Relaxed structures from a DFT study of an In vacancy near the interface of Al2O3 on In-terminated InP(001)

They can include metastable forms and reference structures, such as a clean host or a free molecule. Learned potentials proposed many of the starting structures, and made any amorphous part.

A periodic cell (Al58H2In55O98P48, charge +1), relaxed in r2SCAN:
261
Lattice="11.8136 0 0 0 11.8136 0 0.3338 0.4991 31.6408" pbc="T T T"
In 6.434 5.728 0.01
In 0.491 0.158 0.07
In 8.961 3.054 0.146
O 7.852 10.856 0.121
In 11.472 6.295 0.178
In 2.718 3.312 0.251
In 6.028 0.057 0.425
In 8.891 9.238 0.911
In 2.911 9.101 1.006
P 4.477 4.786 1.566
P 7.371 1.8 1.714
P 10.234 4.662 1.722
P 7.271 7.51 1.797
P 1.471 1.741 1.861
P 1.314 7.439 1.864
P 10.605 10.805 1.873
P 4.507 10.671 2.061
In 8.916 0.326 3.214
In 11.737 3.215 3.236
In 5.858 3.313 3.156
In 3.017 6.102 3.232
In 8.796 6.109 3.284
In 11.813 9.137 3.332
In 2.919 0.359 3.406
In 5.936 9.028 3.391
P 1.484 4.654 4.705
P 10.303 7.619 4.746
P 7.455 10.612 4.733
P 4.499 1.81 4.758
P 10.238 1.819 4.826
P 7.317 4.679 4.798
P 4.382 7.614 4.816
P 1.479 10.61 4.84
In 5.979 0.304 6.208
In 11.722 0.279 6.223
In 2.992 3.26 6.209
In 11.819 6.147 6.182
In 8.878 9.123 6.243
In 5.9 6.177 6.301
In 2.95 9.126 6.275
In 8.717 3.214 6.359
P 1.449 1.796 7.661
P 4.414 4.698 7.747
P 10.325 4.695 7.7
P 1.434 7.664 7.699
P 4.513 10.613 7.721
P 7.386 7.7 7.769
P 10.273 10.628 7.779
P 7.193 1.781 7.918
In 2.739 11.896 8.932
In 2.917 6.19 9.143
In 11.804 3.251 9.197
In 8.847 6.142 9.187
In 11.768 9.102 9.188
In 8.785 0.305 9.26
In 5.917 9.148 9.295
In 5.517 3.142 9.503
P 7.367 4.617 10.63
P 1.517 4.69 10.638
P 10.405 1.69 10.664
P 4.503 7.547 10.665
P 10.357 7.593 10.682
P 1.508 10.563 10.666
P 7.364 10.644 10.907
In 3.329 3.15 11.671
P 6.034 0.194 12.109
In 8.863 3.145 12.063
In 3.076 9.093 12.052
In 11.916 0.273 12.183
In 6.043 6.125 12.19
In 11.878 6.124 12.166
In 8.957 9.063 12.216
P 7.378 1.482 13.448
P 1.735 1.841 13.374
P 4.757 10.624 13.37
P 4.512 4.573 13.508
P 10.397 4.559 13.604
P 1.597 7.648 13.605
P 10.46 10.53 13.629
P 7.568 7.531 13.689
In 3.152 0.285 14.79
In 5.939 3.079 15.002
In 3.06 6.06 14.995
In 6.098 9.142 14.989
In 0.161 3.143 15.062
In 11.859 9.001 15.149
In 8.975 12.029 15.06
In 9.023 6 15.203
P 1.545 10.753 16.284
P 4.649 7.557 16.394
P 4.673 1.427 16.453
P 1.612 4.671 16.548
P 7.347 10.739 16.492
P 10.489 1.62 16.573
P 7.449 4.482 16.586
P 10.559 7.408 16.74
In 3.031 9.104 17.442
In 3.067 2.901 17.638
In 8.877 9.068 17.558
In 6.354 6.379 17.93
In 8.896 2.926 18.127
In 0.39 0.386 18.15
O 1.51 7.959 18.318
In 6.07 0.316 18.482
In 0.558 6.135 18.459
O 7.313 8.069 18.57
O 1.514 2.015 18.76
O 7.807 1.373 19.127
O 4.435 3.299 19.136
H 9.66 4.021 19.223
O 2.663 10.149 19.28
O 8.61 10.213 19.347
O 3.324 5.965 19.648
O 4.316 0.662 19.742
Al 1.303 8.986 19.722
O 5.62 10.22 19.773
O 0.683 4.57 19.897
O 6.037 5.809 19.935
Al 7.128 9.261 19.894
Al 4.56 4.806 19.982
O 11.406 9.328 19.96
O 11.524 11.78 20.062
Al 1.103 2.89 20.227
Al 10.085 10.647 20.312
Al 3.96 10.828 20.31
O 11.732 6.933 20.607
Al 4.364 2.214 20.736
Al 7.947 1.406 20.947
O 11.387 2.451 20.993
O 6.234 2.162 21.095
Al 3.048 6.785 21.133
O 2.252 8.317 21.073
O 2.575 2.907 21.213
O 9.51 0.431 21.319
Al 0.412 5.475 21.386
O 7.133 8.211 21.36
Al 6.169 6.695 21.517
Al 10.945 8.319 21.48
O 4.723 3.997 21.569
O 9.551 9.528 21.59
O 8.511 3.046 21.678
Al 11.351 0.783 21.789
O 3.16 10.629 21.97
Al 10.234 3.241 22.126
Al 6.667 3.656 22.106
O 2.076 5.624 22.122
O 4.506 6.884 22.115
O 7.277 11.939 22.122
O 4.25 1.149 22.33
O 10.888 4.873 22.387
O 1.216 0.886 22.536
O 6.885 5.422 22.532
Al 3.031 4.05 22.586
O 9.835 7.367 22.612
Al 2.134 9.238 22.609
Al 8.444 8.553 22.665
O 0.316 9.043 22.657
Al 5.924 1.044 22.807
Al 8.922 11.506 23.005
Al 2.827 12.111 22.992
O 10.817 11.449 23.196
O 10.938 2.282 23.441
O 6.462 2.655 23.553
Al 10.2 6.004 23.639
O 1.571 3.704 23.756
O 2.852 8.082 23.772
O 8.509 9.969 23.845
O 4.111 4.725 23.863
Al 0.995 2.017 23.953
Al 3.777 6.539 23.967
O 7.57 7.694 24.005
Al 11.74 10.206 23.968
O 8.775 1.103 24.15
Al 7.172 6.005 24.234
O 1.759 10.318 24.218
O 8.879 5.181 24.435
O 2.75 1.213 24.536
O 6.101 0.419 24.579
O 11.67 6.343 24.591
Al 7.272 1.73 24.797
O 5.276 6.831 24.848
Al 1.134 5.083 24.865
Al 10.235 1.635 25.102
Al 2.367 8.956 25.241
Al 8.133 8.95 25.28
O 12.021 1.411 25.412
Al 4.986 4.54 25.389
O 6.726 4.751 25.41
O 2.57 5.937 25.378
O 10.957 9.559 25.404
O 6.322 9.562 25.575
O 9.4 7.586 25.751
Al 8.457 4.129 25.897
Al 11.322 7.756 25.868
O 10.156 3.317 25.977
Al 5.373 8.156 26.04
Al 3.646 1.386 26.061
O 4.565 2.953 26.135
Al 6.039 11.237 26.056
O 7.767 2.495 26.246
O 1.206 8.308 26.374
O 3.695 8.734 26.359
O 9.685 0.467 26.496
O 0.999 4.27 26.453
O 4.524 11.806 26.743
O 8.548 9.723 26.891
Al 10.228 10.517 26.88
Al 0.712 0.969 27.001
O 4.461 5.319 27.011
Al 2.579 5.081 27.145
Al 11.368 3.591 27.244
O 11.056 6.537 27.202
Al 9.29 6.648 27.239
O 6.522 7.456 27.248
O 12.026 11.167 27.242
O 2.351 1.439 27.31
O 8.607 5.05 27.438
O 6.893 12.084 27.41
Al 8.378 1.29 27.596
Al 2.562 8.082 27.748
Al 4.779 3.639 27.898
O 11.505 1.995 28.052
O 1.89 6.421 28.109
Al 5.516 6.328 28.268
Al 7.623 8.866 28.253
O 3.037 3.792 28.382
O 10.773 9.428 28.428
Al 5.344 12.158 28.53
O 4.852 2.07 28.634
O 6.123 4.628 28.65
Al 12.05 6.141 28.564
O 4.117 7.544 28.553
O 6.053 9.693 28.629
O 8.807 7.479 28.662
O 8.537 2.685 28.766
O 11.638 4.435 28.825
Al 0.375 10.365 28.777
Al 3.031 1.921 28.942
Al 7.853 4.264 28.91
O 1.967 9.52 28.86
O 9.175 12.131 29.048
O 3.645 11.946 29.339
Al 10.626 1.227 29.421
Al 5.138 8.561 29.576
Al 9.975 8.404 29.685
O 11.442 7.118 29.819
O 8.44 9.548 29.773
O 6.091 7.101 29.936
O 11.765 11.717 29.903
Al 2.986 10.504 29.976
Al 8.005 11.215 30.001
O 6.404 12.031 30.023
O 1.72 2.17 30.168
Al 0.536 3.505 30.181
O 8.095 4.847 30.622
O 10.885 2.488 30.736
O 4.14 9.38 30.727
H 4.27 2.978 30.95
O 1.237 4.752 31.217
O 10.329 8.438 31.447
O 2.082 10.851 31.441

A periodic cell (Al58H2In55O98P48, charge -1), relaxed in r2SCAN:
261
Lattice="11.8136 0 0 0 11.8136 0 0.3338 0.4991 31.6408" pbc="T T T"
In 6.466 5.734 0.015
In 0.537 0.14 0.092
O 7.94 10.851 0.11
In 9.007 3.067 0.164
In 2.783 3.337 0.245
In 11.514 6.319 0.177
In 6.115 0.034 0.455
In 8.967 9.246 0.95
In 2.982 9.095 1.024
P 4.554 4.766 1.582
P 7.463 1.775 1.738
P 10.328 4.65 1.721
P 1.589 1.725 1.841
P 7.358 7.493 1.795
P 1.398 7.41 1.863
P 10.694 10.789 1.898
P 4.611 10.63 2.077
In 0.062 3.206 3.235
In 5.941 3.282 3.18
In 9.028 0.316 3.271
In 3.108 6.084 3.272
In 8.893 6.098 3.294
In 3.035 0.347 3.414
In 6.042 8.987 3.439
In 0.108 9.119 3.358
P 10.425 7.583 4.748
P 4.59 1.793 4.79
P 10.453 1.77 4.819
P 1.607 4.618 4.751
P 7.431 4.636 4.777
P 1.632 10.567 4.822
P 7.574 10.574 4.756
P 4.482 7.574 4.85
In 6.049 0.237 6.238
In 0.14 6.142 6.228
In 0.146 0.252 6.283
In 3.068 3.189 6.315
In 8.933 3.199 6.281
In 5.999 6.096 6.316
In 3.086 9.13 6.341
In 9.028 9.091 6.284
P 10.458 4.672 7.705
P 1.597 7.622 7.746
P 7.484 7.634 7.711
P 1.649 1.679 7.823
P 7.521 1.67 7.757
P 4.537 4.625 7.836
P 10.549 10.541 7.756
P 4.589 10.602 7.774
In 11.903 3.179 9.211
In 8.997 6.182 9.168
In 8.97 11.919 9.223
In 6.055 3.11 9.282
In 3.083 6.201 9.262
In 0.213 9.102 9.321
In 6.118 9.159 9.277
In 3.137 0.199 9.364
P 1.516 4.74 10.649
P 7.49 4.714 10.635
P 10.43 1.673 10.659
P 10.446 7.627 10.688
P 4.552 7.695 10.722
P 7.414 10.709 10.755
P 4.579 1.722 10.945
P 1.712 10.54 10.897
In 8.883 9.142 12.037
In 8.875 3.143 12.064
In 2.949 3.305 12.143
In 6.012 6.164 12.145
In 11.893 0.239 12.208
In 11.85 6.14 12.2
In 3.313 9.149 12.507
P 5.479 0.507 12.605
P 7.161 1.764 13.464
P 1.49 1.84 13.613
P 10.308 4.622 13.632
P 4.454 4.741 13.618
P 7.459 7.668 13.614
P 10.311 10.579 13.606
P 1.494 7.668 13.658
In 3.417 0.418 14.537
In 5.611 9.187 14.632
In 8.696 0.243 14.948
In 5.915 3.289 15.115
In 2.913 6.132 15.096
In 8.924 6.165 15.146
In 11.799 9.141 15.132
In 11.746 3.169 15.184
P 1.603 10.88 16.159
P 7.008 10.699 16.295
P 4.561 7.59 16.411
P 4.637 1.552 16.465
P 10.283 1.55 16.564
P 7.462 4.62 16.645
P 1.457 4.691 16.6
P 10.453 7.553 16.715
In 8.643 9.147 17.4
In 2.933 9.167 17.379
In 2.966 2.942 17.631
In 6.262 6.439 17.931
In 0.345 0.386 18.047
In 8.829 2.939 18.125
O 1.457 7.977 18.311
In 5.992 0.344 18.399
In 0.403 6.199 18.446
O 7.247 8.099 18.586
O 1.433 2.014 18.751
O 7.719 1.379 19.115
O 4.367 3.304 19.137
H 9.617 3.964 19.274
O 2.623 10.166 19.273
O 8.553 10.249 19.26
O 4.267 0.67 19.738
O 3.309 5.976 19.651
Al 1.284 9.009 19.707
O 5.583 10.236 19.795
O 0.632 4.58 19.89
O 6.009 5.807 19.946
Al 7.093 9.29 19.89
Al 4.532 4.809 19.973
O 11.393 9.343 19.979
O 11.459 11.79 19.982
Al 1.05 2.902 20.211
Al 10.033 10.636 20.233
Al 3.927 10.835 20.294
O 11.661 6.93 20.597
Al 4.314 2.217 20.715
Al 7.898 1.404 20.921
O 11.353 2.441 21.015
O 6.189 2.169 21.105
Al 3.015 6.789 21.125
O 2.208 8.316 21.069
O 2.525 2.911 21.206
O 9.467 0.425 21.285
Al 0.371 5.478 21.37
O 7.088 8.222 21.364
Al 6.13 6.7 21.51
Al 10.907 8.335 21.463
O 9.481 9.521 21.525
O 4.681 4.003 21.567
Al 11.328 0.74 21.698
O 8.473 3.039 21.684
O 3.122 10.632 21.964
Al 10.198 3.236 22.136
Al 6.633 3.663 22.102
O 2.036 5.631 22.117
O 4.469 6.888 22.123
O 7.245 11.95 22.123
O 4.211 1.162 22.327
O 10.849 4.879 22.38
O 1.171 0.881 22.52
O 6.852 5.43 22.536
Al 2.998 4.054 22.569
O 9.811 7.387 22.618
Al 8.408 8.557 22.645
Al 2.099 9.237 22.601
O 0.278 9.042 22.657
Al 5.887 1.062 22.79
Al 8.898 11.515 22.974
Al 2.791 12.118 22.975
O 10.792 11.451 23.149
O 10.902 2.34 23.489
O 6.429 2.668 23.556
Al 10.177 6.013 23.631
O 1.551 3.701 23.752
O 2.823 8.085 23.769
O 8.502 9.972 23.824
Al 0.937 2.023 23.927
O 4.084 4.724 23.861
Al 3.76 6.544 23.958
O 7.56 7.699 24.008
Al 11.71 10.216 23.951
O 8.761 1.096 24.142
Al 7.147 6.013 24.235
O 1.725 10.316 24.217
O 8.861 5.188 24.44
O 2.725 1.197 24.53
O 6.081 0.425 24.572
O 11.652 6.342 24.586
Al 7.258 1.73 24.778
O 5.262 6.844 24.835
Al 1.117 5.082 24.856
Al 10.214 1.646 25.105
Al 2.345 8.96 25.236
Al 8.133 8.954 25.267
O 12.002 1.393 25.4
Al 4.972 4.512 25.372
O 6.708 4.752 25.408
O 2.55 5.94 25.374
O 10.943 9.565 25.397
O 6.32 9.565 25.569
O 9.398 7.586 25.751
Al 8.441 4.13 25.899
Al 11.312 7.754 25.863
Al 3.639 1.363 26.043
O 10.141 3.319 26.003
Al 5.366 8.162 26.033
Al 6.037 11.24 26.048
O 4.559 2.931 26.122
O 7.759 2.49 26.228
O 3.682 8.734 26.349
O 0.99 4.263 26.444
O 1.192 8.308 26.377
O 9.678 0.465 26.488
O 4.523 11.793 26.737
O 8.547 9.724 26.88
Al 10.226 10.518 26.876
Al 0.713 0.959 26.983
O 4.455 5.302 26.993
Al 2.574 5.07 27.131
O 11.053 6.525 27.198
Al 9.287 6.642 27.235
O 6.519 7.45 27.233
O 12.025 11.16 27.239
O 2.353 1.415 27.302
Al 11.37 3.58 27.251
O 8.589 5.052 27.439
O 6.897 12.077 27.408
Al 8.381 1.29 27.591
Al 2.562 8.072 27.741
Al 4.775 3.622 27.887
O 11.514 1.979 28.044
O 1.89 6.412 28.1
Al 7.624 8.867 28.241
Al 5.517 6.315 28.253
O 3.033 3.772 28.357
O 10.779 9.419 28.415
O 4.121 7.53 28.537
Al 5.364 12.138 28.543
O 4.858 2.051 28.624
O 6.115 4.618 28.642
Al 12.05 6.127 28.56
O 6.045 9.684 28.607
O 8.808 7.479 28.655
O 8.503 2.678 28.752
O 11.654 4.42 28.827
Al 0.384 10.351 28.772
Al 3.039 1.897 28.932
Al 7.845 4.259 28.916
O 1.974 9.507 28.86
O 9.209 12.135 29.039
O 3.663 11.923 29.337
Al 10.67 1.207 29.431
Al 5.147 8.544 29.562
Al 9.979 8.404 29.678
O 8.443 9.548 29.748
O 11.438 7.099 29.815
O 6.1 7.086 29.925
O 11.798 11.693 29.911
Al 3.001 10.484 29.983
Al 8.049 11.217 30.003
O 6.44 12.015 30.034
O 1.731 2.14 30.15
Al 0.573 3.493 30.184
O 8.116 4.838 30.621
O 10.911 2.482 30.728
O 4.158 9.357 30.718
H 4.287 3.062 30.849
O 1.29 4.743 31.197
O 10.379 8.474 31.424
O 2.126 10.832 31.46

A periodic cell (Al58H2In55O98P48, net moment 1 μB), relaxed in r2SCAN:
261
Lattice="11.8136 0 0 0 11.8136 0 0.3338 0.4991 31.6408" pbc="T T T"
In 6.471 5.746 0.009
In 0.533 0.167 0.073
O 7.927 10.882 0.104
In 9.017 3.092 0.161
In 2.78 3.356 0.23
In 11.515 6.348 0.175
In 6.109 0.078 0.441
In 8.969 9.281 0.927
In 2.975 9.136 1.026
P 4.548 4.801 1.579
P 7.455 1.823 1.74
P 10.321 4.694 1.727
P 1.58 1.758 1.836
P 7.353 7.536 1.781
P 1.385 7.457 1.876
P 10.686 10.832 1.889
P 4.591 10.693 2.075
In 0.071 3.259 3.219
In 5.947 3.348 3.184
In 9.028 0.371 3.251
In 3.111 6.134 3.258
In 8.892 6.165 3.288
In 3.017 0.403 3.425
In 6.032 9.043 3.404
In 0.092 9.174 3.359
P 1.6 4.686 4.746
P 7.562 10.632 4.729
P 10.449 1.835 4.805
P 4.581 1.865 4.792
P 7.418 4.739 4.799
P 4.474 7.645 4.836
P 10.403 7.656 4.775
P 1.596 10.631 4.848
In 6.048 0.296 6.194
In 8.959 3.301 6.245
In 0.143 6.213 6.223
In 0.109 0.327 6.299
In 3.079 3.288 6.305
In 5.998 6.226 6.336
In 3.058 9.17 6.324
In 8.992 9.179 6.284
P 7.498 1.786 7.689
P 10.461 4.761 7.719
P 4.573 10.667 7.731
P 1.657 1.764 7.796
P 4.515 4.771 7.841
P 1.579 7.686 7.772
P 7.461 7.778 7.8
P 10.462 10.64 7.798
In 8.963 0.359 9.2
In 0.144 3.284 9.19
In 6.068 3.255 9.2
In 8.998 6.271 9.183
In 3.118 0.249 9.304
In 3.084 6.322 9.335
In 0.176 9.192 9.296
In 5.954 9.232 9.327
P 10.483 1.784 10.645
P 7.506 4.785 10.631
P 1.611 4.735 10.698
P 10.428 7.729 10.708
P 4.774 1.67 10.791
P 1.7 10.591 10.829
P 7.381 10.878 10.807
P 4.49 7.843 10.893
In 8.973 3.27 12.048
P 6.042 0.335 12.145
In 11.91 0.27 12.144
In 6.024 6.22 12.149
In 3.081 3.203 12.155
In 11.916 6.21 12.19
In 8.892 9.176 12.19
In 3.255 9.437 12.702
P 7.391 1.697 13.336
P 1.535 1.793 13.591
P 4.525 4.702 13.593
P 10.422 4.659 13.624
P 10.406 10.587 13.629
P 7.523 7.61 13.663
P 1.563 7.687 13.685
In 3.021 11.793 14.634
In 5.759 9.182 14.71
In 5.875 3.073 15.011
In 8.83 12.048 15.002
In 2.979 6.097 15.085
In 11.834 3.17 15.172
In 8.947 6.051 15.177
In 11.749 8.989 15.169
P 4.558 1.3 16.302
P 1.399 10.729 16.338
P 7.151 10.691 16.335
P 4.603 7.577 16.407
P 10.331 1.613 16.584
P 7.385 4.496 16.57
P 1.567 4.632 16.599
P 10.45 7.417 16.762
In 2.95 9.096 17.419
In 8.718 9.083 17.456
In 3.019 2.787 17.592
In 6.277 6.378 17.912
In 0.268 0.381 18.128
In 8.784 2.936 18.131
O 1.465 7.919 18.327
In 6 12.089 18.383
In 0.489 6.113 18.459
O 7.257 8.048 18.57
O 1.449 1.971 18.747
O 7.715 1.342 19.102
O 4.386 3.246 19.094
H 9.551 4 19.257
O 2.633 10.111 19.282
O 8.56 10.2 19.29
O 3.289 5.926 19.636
O 4.275 0.63 19.708
Al 1.27 8.964 19.715
O 5.586 10.195 19.771
O 0.634 4.537 19.898
Al 4.519 4.758 19.939
O 5.997 5.764 19.921
Al 7.092 9.239 19.884
O 11.376 9.299 19.967
O 11.468 11.744 20.054
Al 1.061 2.859 20.211
Al 10.033 10.603 20.275
Al 3.932 10.797 20.294
O 11.679 6.895 20.608
Al 4.324 2.173 20.706
Al 7.888 1.365 20.92
O 11.348 2.413 20.99
O 6.187 2.132 21.092
Al 3.013 6.75 21.114
O 2.207 8.278 21.07
O 2.536 2.872 21.196
O 9.454 0.397 21.3
Al 0.374 5.442 21.382
O 7.09 8.178 21.353
O 4.68 3.967 21.538
Al 6.127 6.657 21.493
Al 10.906 8.292 21.468
O 9.49 9.485 21.55
O 8.467 3.008 21.666
Al 11.31 0.736 21.754
O 3.125 10.597 21.959
Al 10.191 3.206 22.116
Al 6.63 3.628 22.088
O 2.042 5.594 22.113
O 4.469 6.857 22.105
O 7.231 11.912 22.122
O 4.21 1.115 22.311
O 10.849 4.841 22.384
O 1.174 0.852 22.527
O 6.85 5.394 22.521
Al 3.004 4.02 22.562
O 9.803 7.346 22.617
Al 2.099 9.205 22.596
Al 8.403 8.523 22.651
O 0.277 9.016 22.654
Al 5.881 1.025 22.797
Al 8.88 11.488 22.989
Al 2.789 12.077 22.98
O 10.777 11.421 23.173
O 10.902 2.273 23.447
O 6.422 2.638 23.544
Al 10.177 5.979 23.632
O 1.547 3.675 23.744
O 4.088 4.699 23.843
O 2.822 8.058 23.766
O 8.485 9.942 23.828
Al 0.956 1.993 23.932
Al 3.753 6.516 23.942
O 7.544 7.669 24.006
Al 11.709 10.187 23.953
O 8.745 1.08 24.142
Al 7.152 5.977 24.22
O 1.729 10.295 24.208
O 8.855 5.158 24.43
O 2.729 1.182 24.525
O 6.072 0.405 24.577
O 11.651 6.316 24.585
Al 7.244 1.717 24.782
O 5.245 6.804 24.839
Al 1.116 5.055 24.853
Al 10.209 1.62 25.093
Al 2.345 8.937 25.232
Al 8.118 8.929 25.27
O 11.998 1.389 25.399
Al 4.96 4.53 25.375
O 6.703 4.733 25.404
O 2.554 5.907 25.367
O 10.939 9.541 25.398
O 6.307 9.544 25.568
O 9.386 7.566 25.746
Al 8.436 4.112 25.896
Al 11.306 7.735 25.859
Al 3.636 1.362 26.043
O 10.136 3.3 25.983
Al 5.357 8.135 26.026
O 4.546 2.939 26.122
Al 6.028 11.22 26.054
O 7.749 2.476 26.232
O 3.678 8.713 26.349
O 0.983 4.249 26.444
O 1.189 8.289 26.371
O 9.672 0.449 26.483
O 4.517 11.79 26.74
O 8.537 9.708 26.879
Al 10.219 10.503 26.872
Al 0.704 0.953 26.984
O 4.448 5.304 27.006
Al 2.565 5.06 27.133
Al 11.356 3.573 27.243
O 11.043 6.519 27.199
Al 9.276 6.635 27.237
O 6.506 7.442 27.238
O 12.02 11.152 27.233
O 2.344 1.415 27.297
O 8.588 5.04 27.435
O 6.891 12.064 27.409
Al 8.375 1.278 27.587
Al 2.553 8.065 27.744
Al 4.77 3.623 27.888
O 11.503 1.976 28.043
O 1.88 6.404 28.1
Al 7.612 8.86 28.245
Al 5.506 6.314 28.264
O 3.025 3.768 28.363
O 10.768 9.42 28.416
Al 5.351 12.137 28.537
O 4.851 2.051 28.623
O 6.113 4.615 28.649
Al 12.04 6.124 28.56
O 4.107 7.529 28.553
O 6.038 9.686 28.615
O 8.799 7.474 28.658
O 8.514 2.672 28.752
O 11.642 4.417 28.822
Al 0.372 10.355 28.772
Al 3.031 1.897 28.924
Al 7.844 4.253 28.913
O 1.961 9.505 28.862
O 9.195 12.127 29.035
O 3.65 11.925 29.333
Al 10.647 1.215 29.427
Al 5.135 8.549 29.569
Al 9.971 8.406 29.676
O 11.423 7.095 29.816
O 8.431 9.544 29.759
O 6.094 7.093 29.929
O 11.784 11.704 29.907
Al 2.987 10.487 29.978
Al 8.029 11.217 29.996
O 6.423 12.022 30.033
O 1.732 2.149 30.156
Al 0.568 3.501 30.177
O 8.117 4.845 30.617
O 10.909 2.49 30.732
O 4.147 9.367 30.727
H 4.308 3.087 30.86
O 1.282 4.754 31.195
O 10.389 8.5 31.422
O 2.112 10.85 31.454
